DFT results

* wurtzite ZnS [P63mc], -3% uniaxial strain along [0001]: PBEsol mean lateral strain ε_lat 0.791 %